Computed values

## Li5PCl2 [R-3m], at 6 GPa
DFT (LDA) results
calculated Eg^dir: 0.590 eV

## N₂ScY [P4/mmm, tetragonal]
DFT (r2SCAN) results
calculated Eg^dir: 0.401 eV

## Nb₄Pb₃S₁₆Sr₃ [C2/m, monoclinic], lattice parameters set to Ba₃Pb₃Nb₄S₁₆ values
DFT-PBEsol results
calculated Eg^dir: 1.647 eV

## Mg₃Na₂Te₄ [P4̄3m, cubic]
r²SCAN+rVV10 results
calculated Eg^dir: 2.715 eV